Calculated properties

sillenite-type bismuth silicon oxide / r2SCAN meta-GGA / electrons per atom (filled shells, Bi 6s): 1.7 / band centre from the valence band top (filled shells, Bi 6s): -8.16 eV / electrons per atom (filled shells, Bi 6p): 1.4 / band centre from the valence band top (filled shells, Bi 6p): -3.26 eV / electrons per atom (filled shells, Si 3p): 0.9 / band centre from the valence band top (filled shells, Si 3p): -3.58 eV
RaMn2Sb2 (I4/mmm) / r²SCAN+rVV10 / volume: 28.7 Å³/atom
NbMnPt6 (P4/mmm) / r2SCAN meta-GGA (remark: metallic, and in good metals electrons carry most of the heat) / bulk over shear modulus: 2.43 / longitudinal sound speed: 4.61 km/s / transverse sound speed: 2.38 km/s / mean sound speed: 2.66 km/s / Debye temperature: 319 K / minimum lattice thermal conductivity: 0.84 W/(m K)
Ni3Zn (I4/mmm) / r2SCAN meta-GGA / absorption of a small sphere in water (400 to 700 nm): 18 μm²/μm³ / absorption of a small sphere in water (700 to 1350 nm): 3.5 μm²/μm³
LaGeI (P-3m1) / r²SCAN+rVV10 / field gradient Vzz (La): -2.25 ×10²¹ V/m² / field gradient's asymmetry (La): 0.00 / quadrupole coupling size (La): 11.2 MHz / highest NQR line (La): 2.40 MHz / field gradient Vzz (Ge): -11.6 ×10²¹ V/m² / field gradient's asymmetry (Ge): 0.00
C28H22Ag2Cl2O8 (P-1) / r²SCAN+rVV10 shifted to the HSE06 gap / refractive index at long wavelengths: 1.95 / electronic permittivity: 3.81 / refractive index at 589 nm: 2.17 / birefringence at long wavelengths: 0.392 / birefringence at 589 nm: 0.815 / onset of direct absorption at 1 per μm: 2.62 eV
Ta3Ni2Si (Fd-3m) / r2SCAN meta-GGA / nearest neighbours (Ni–Si): 2.40 Å / nearest neighbours (Ta–Ni): 2.66 Å
YbRh6As4 (P-6m2) / r2SCAN meta-GGA / unscreened plasma energy of free electrons: 2.59 eV / sunlight absorbed by an opaque piece: 47 % / daylight through a 10 nm film: 22 % / mean interband ε2 from 800 to 2500 nm: 29
ordered Hf2.5Ti0.5In (I4/mmm) / r2SCAN meta-GGA / mean interband ε2 from 800 to 2500 nm: 29
Ti6AuSn (Pm-3) / r2SCAN meta-GGA / plasma frequency: 1.78 eV / rms Fermi velocity: 1.89 ×10⁵ m/s / resistivity times mean free path: 33.4 ×10⁻¹⁶ Ω m²
SmGG garnet / r2SCAN meta-GGA / nearest neighbours (Ga–O): 1.85 Å / nearest neighbours (Sm–O): 2.39 Å
ordered Ba0.5Ca0.5Te (I4_1/amd) / r²SCAN shifted to the HSE06 gap with spin–orbit coupling / refractive index at long wavelengths: 2.38 / electronic permittivity: 5.68 / refractive index at 589 nm: 2.60 / birefringence at long wavelengths: 0.005 / birefringence at 589 nm: 0.014 / onset of direct absorption at 1 per μm: 2.56 eV